HSE06 run on all-amorphous HfO2-on-Al2O3 stack, Hf atom (bonded to 1 H at 1.91 Å and 6 O at 2.04 to 2.19 Å; bonded to the added H; 3.3 Å into the amorphous HfO2 from the interface) at interstitial H (charge -1; 3.5 Å into the amorphous HfO2 from the interface) in a stack (remark: one small model of the interface; includes a wider rearrangement of the stack) finished: ground-state intrinsic atomic orbital charge q_IAO of Hf = 1.41 e
optB88-vdW//rev-vdW-DF2 run on cyclo-C(O)CCHCHCHCH_ads at the Ir(100) surface (remark: the same calculation in rev-vdW-DF2 missed its lab check) finished: formation energy E_f with respect to gaseous H2O, CH4 and H2 = 5.76 eV
r2SCAN ΔSCF on r2SCAN+rVV10 geometries run on adsorbate-free hexagonal La2O3(0001), Mo atom (bonded to 6 F, and to O of the surface) of intact adsorbed MoF6, adsorbed at an areal density of 0.83/nm² (remark: not checked against measurements; partly dissociated, with a bond stretched by over 18%; at best metastable, as a reacted form is lower; a bond of the surface opens; less sure for a transition metal in a compound) finished: ΔBE_initial(Mo 3d5/2) vs. Mo bonded to 6 F in MoF6(g) = -2.76 eV
r2SCAN run on amorphous In-Ga-Zn-O (In:Ga:Zn = 1:3:6), Zn atom (bonded to 5 O; to 4 O without the defect; 2.45 Å from the defect) at interstitial H (charge -1; as a hydroxyl; nearest metals Zn at 2.4 Å, Zn at 2.4 Å, Ga at 2.6 Å, In at 2.7 Å and Ga at 3.0 Å) (remark: not checked against measurements; a learned potential made the glass; metals trap two of the electrons, and in HSE06 such forms are almost never as stable as charge +1; includes a lasting rearrangement of the glass; without the cell's charged background, about 0.2 eV higher per unit of positive charge; with the core hole its sign may differ) finished: initial-state ΔBE(Zn 1s) vs. the Zn mean in the defect-free film = -0.23 eV, Zn 1s binding energy shift without final-state effects, relative to the same atom in the absence of the defect = -0.49 eV
r2SCAN run on intermetallic Ru2Al3 in I4/mmm, silicon on the aluminum site (SiAl), most stable of the symmetry-inequivalent sites, chemical-potential limits from the pure elements or the onset of spontaneous vacancies, other compounds neglected (remark: not checked against measurements) finished: solution energy of Si under Ru-rich conditions, relative to bulk Si = -1.45 eV, solution energy of Si under Al-rich conditions, relative to bulk Si = -0.18 eV
HSE06 run on near-interfacial As vacancy in the HfO2/GaAs(001) heterostructure (Ga-terminated substrate), GaAs side of interface 1 (upper cation-terminated (001) face, against HfO2), 4.7 Å deep, coordinated by 4 Ga (remark: one site in one model; a metastable level; not converged with the cell's size; this method missed its lab check) finished: 0/-1 trap level above the GaAs valence band edge = 0.68 eV, trap depth below the GaAs conduction band edge, 0/-1 transition = 0.57 eV, ε(0/-1) − E_VBM, a-HfO2 = 2.84 eV, trap level (0/-1) below E_C of a-HfO2 = 2.71 eV
PBEsol run on Ni in Fm-3m, kink in the A step (close-packed, with a square microfacet) on the (111) surface, calculated on vicinal (659) with 8.1 Å wide terraces and a kink–kink distance of 8.6 Å, no reconstruction finished: kink relaxation energy (unrelaxed minus relaxed) = 23 meV, excess broken bonds per kink over a straight step (bond length ≤ 2.94 Å) = 1
RPBE on rescaled rev-vdW-DF2 geometries run on subsurface interstitial P under the Si/Ti-terminated C54-TiSi2(131) surface, axes a < b < c, 1.4 P atoms/nm², most stable site 2.15 to 4.3 Å deep (remark: the same calculation in rev-vdW-DF2 missed its lab check on pure metals; metastable, as a structure with a displaced host atom lies over 1 eV lower) finished: formation energy of absorbed P from gas-phase PH3 with 3/2 H2(g) as by-product (negative means exothermic) = 2.74 eV, relative energy (on-surface phosphorus taken as zero) = 4.10 eV
DD-r2SCAN run on 2H-AlN, silicon-vacancy pair (SiAl–VN), spin state with total moment 0 μB for defect charge +2 and 1 μB for defect charge +1 (remark: the pair isn't bound at some charges; such values missed their lab check) finished: vertical emission energy for radiative electron capture at charge state +2 = 2.03 eV, vertical excitation energy from the defect level to the CBM, initial charge state +1 = 3.95 eV, photon energy of vertical emission on hole capture at charge +1, if radiative = 2.70 eV, vertical hole photoionization energy of the defect in charge state +2 = 4.62 eV
DD-r2SCAN run on alpha-Al2O3, tellurium on the oxygen site (TeO), net magnetization 1 μB (q = +3), 0 μB (q = +2), metastable geometry for q = +2 (remark: one charge is never the lowest (negative U); such values missed their lab check) finished: vertical emission energy for radiative electron capture at charge state +3 = 3.83 eV, vertical excitation energy from the defect level to the CBM, initial charge state +2 = 7.11 eV, photon energy of vertical emission on hole capture at charge +2, if radiative = 3.04 eV, vertical hole photoionization energy of the defect in charge state +3 = 6.32 eV
ωB97M-V/SMD//B3LYP-D4 run on aqueous cleavage of the Si-H bond of Si(OSiH3)(SiH3)2-H (a cluster model of silicon's native oxide) by F⁻ with NH4⁺, 3 additional explicit water molecules, 1 M preassociated etchant, associative pathway (remark: this method missed its lab check) finished: activation free energy at 25 °C (largest rise from the reactants or any earlier minimum) = 75.0 kJ/mol, log10 of the per-bond transition state theory rate in s⁻¹ at 25 °C with 1 M preformed etchant complex = -0.3
HSE06-D3(BJ)//r2SCAN+rVV10 run on alpha-AlF3 (01-12) slab with one surplus AlF3 formula unit on the surface, ligand transfer F* + SnCl4 → Cl* + SnFCl3, which hands Cl to the added Al atom (originally bonded to 5 F), 1.92 nm² slab cell (remark: not checked against measurements) finished: initial-state adsorption energy E_ads (negative values indicate binding) = -1.35 eV, overall reaction energy, separated reactants to separated products = 0.65 eV, reaction energy from the separated reactants to the adsorbed products, before desorption = -1.25 eV, energy change on desorption of the gaseous product = 1.90 eV
PBEsol on HSE06 geometries run on monoclinic ZrO2 in P21/c, fluorine-fluorine pair (FO–FO), charge +1, spin 1/2, on the O site with 3 Zr at a mean 2.09 Å and the O site with 3 Zr at a mean 2.09 Å, about C1 symmetry, nucleus: F with 3 Zr at 2.20 to 2.29 Å and 1 O at 2.49 Å, part of the defect, 2.21 Å from the atom with the most spin finished: N↑ − N↓ in the atom's Voronoi cell = 0.011 electrons
HSE06-D3(BJ)//r2SCAN+rVV10 with a CCSD(T) cluster correction run on β-Si3N4(0001) (OH: 6.0 nm⁻², NH: 6.0 nm⁻²), etch step (*N)2(*NH)Si(OH) + H2O(g) → (*N)(*NH)Si(OH)2 + *NH (H2O breaking the Si-N back bond (to *N), with a neighbouring group of the surface as the proton's relay), A_cell = 1.50 nm² (remark: r2SCAN+rVV10 missed its lab check on barriers; the saddle may be that of another motion; the surface is metastable, as it has a lower form) finished: activation barrier relative to the adsorbed reactants = 2.10 eV, TS energy relative to isolated reactants = 1.54 eV, reverse barrier height = 0.76 eV
HSE06 on r2SCAN geometries run on non-crystalline Ga2O3, O atom (bonded to 3 Ga; 2.55 Å from the defect) at an O vacancy (charge 0; the missing O was bonded to 4 Ga; nearest metals Ga at 2.0 Å, Ga at 2.1 Å, Ga at 2.3 Å, Ga at 2.3 Å and Ga at 3.1 Å) (remark: such values missed their lab check; a learned potential made the glass) finished: ¹⁷O quadrupolar coupling constant C_Q = 4.47 MHz
LAK ΔSCF on r2SCAN geometries run on monoclinic HfO2(001) between Ti3AlC(001) electrodes, O atom (bonded to 2 Hf at 1.97 to 2.04 Å and 1 La at 2.41 Å; bonded to the added La; 2.7 Å into the monoclinic HfO2(001) from the electrode's outer plane) at La on Ti's site (0.5 Å outside the electrode's outer plane) in a stack (remark: atoms' shifts narrowly missed their lab check; one small model of the interface; atoms move off their sites; the stack's own moments are left out) finished: O 1s core-level shift relative to the same atom in the defect-free structure = -0.23 eV
rev-vdW-DF2 run on Al(CH3CH(CH2)CH3)3 adsorbed on Al-terminated RuAl(100) precovered with 3.7 Cl per nm², 1.61 nm² cell (remark: this method missed its lab check on clean surfaces) finished: adsorbate binding energy (negative = attractive) = -2.02 eV, ΔΔE_ads vs. clean surface (positive = weaker binding) = -0.33 eV
ωB97M-V/SMD//B3LYP-D4 run on Int2 (SiF3-NHBH2 + HF, Si–N cleavage, SiBN cluster model, aq.), 3 further explicit waters, etchant at 1 mol/L, associative path; at this point: adduct finished: Wiberg bond order (WBO) of the silicon–nitrogen bond to the leaving group = 0.39, IAO-derived charge of the silicon center = 2.09 e, charge of the departing N atom in the intrinsic atomic orbital basis = -0.84 e
HSE06 run on β-SiC, platinum on the silicon site (PtSi), 3C polytype, charge 0, spin 1, about Cs symmetry, nucleus: C with 4 Si at 1.88 to 1.89 Å, 4.76 Å from the atom with the most spin, mean of 4 alike, the higher in isotropic coupling's size of 2 such (remark: the ground state is unsure) finished: smallest-magnitude principal component of the carbon-13 HFC tensor = 4.51 MHz, intermediate-magnitude principal value of the ¹³C hyperfine tensor = 4.54 MHz, largest-magnitude principal value of the ¹³C hyperfine tensor = 6.87 MHz, core-polarization contribution to the ¹³C isotropic hyperfine coupling constant = -0.63 MHz
r2SCAN+rVV10 run on clean monoclinic WO3(001) surface after O-to-S exchange at 1.8 sites per nm², 1.08 nm² slab cell finished: ΔV_vac relative to the unmodified surface, referenced to the bulk-like potential in the slab interior = -0.43 eV
PBEsol ΔSCF on r2SCAN geometries run on W(110)/amorphous HfO2/W(110) with an excess of 6.2 O atoms nm⁻², O atom (bonded to 3 W at 2.06 to 2.35 Å and 1 Hf at 2.06 Å; 2.6 Å from the defect's centre; 1.4 Å outside the electrode's outer plane) at interstitial O (1.3 Å outside the electrode's outer plane) in a stack (remark: atoms' shifts narrowly missed their lab check; one small model of the interface; the stack has a lower, rebuilt form; includes a wider rearrangement of the stack; the shift's zero is unsure by a few tenths of an eV) finished: O 1s XPS peak shift toward higher binding energy relative to the mean line of defect-free a-HfO2 at 3–5.5 Å from the metal = 0.21 eV, initial-state contribution to the O 1s core-level shift relative to the average line 3 to 5.5 Å from the metal in defect-free amorphous HfO2 = 0.85 eV, screening part of the O 1s XPS chemical shift, measured from the mean line position 3–5.5 Å away from the metal in amorphous HfO2 with the defect absent = -0.64 eV
r2SCAN run on amorphous indium gallium oxide with an atomic In:Ga ratio of 1:1, In atom (with a share of the trapped electrons; neighbours O at 2.11, 2.18, 2.22 and 2.32 Å; nearest metal In at 2.96 Å; 2.6 Å from the defect) at interstitial H (charge -1; as a hydroxyl; nearest metals Ga at 2.4 Å, In at 2.5 Å, In at 2.6 Å, Ga at 3.1 Å and In at 3.2 Å) (remark: not checked against measurements; a learned potential made the glass; metals trap two of the electrons, and in HSE06 such forms are almost never as stable as charge +1; includes a lasting rearrangement of the glass; without the cell's charged background, about 0.2 eV higher per unit of positive charge; with the core hole its sign may differ) finished: initial-state ΔBE(In 1s) vs. the In mean in the defect-free film = 0.29 eV, In 1s binding energy shift without final-state effects, relative to the same atom in the absence of the defect = 0.40 eV
r2SCAN run on interstitial O near the interface of amorphous Al2O3 on amorphous InGaZn4O7, 0.3 Å into the amorphous Al2O3 from interface 2, bonded to 3 Al at charge 0, bonded to 3 Al at charge -2 (remark: one site in one model; a metastable level in HSE06; the defect moves or rebonds away from this site; not converged with the cell's size; the same calculation in HSE06 missed its lab check) finished: ε(0/-1) − E_VBM, a-InGaZn4O7 = 0.74 eV, ε(-1/-2) − E_VBM, a-InGaZn4O7 = 0.61 eV
transition-state theory with Eckart tunneling on ωB97M-V//ωB97X-D3(BJ) (ωB97X-V for some structures) run on insertion reaction RuCl2(CO)3 + SiF2 → Ru(SiClF2)Cl(CO)3 in the gas phase (remark: this method missed its lab check on rates; in ωB97M-V at 300 °C it's limited by collisions, so only an upper bound; part of the path wasn't followed, so the barrier may be higher; overstated, as the saddle lies below the reactants; may be far slower at low pressure) finished: log10(k_∞/k_coll) at 100 °C = 0.0, log10(k_∞/k_coll) at 200 °C = 0.0, log10(k_∞/k_coll) at 300 °C = 0.0, log10(k_∞/k_coll) at 400 °C = 0.0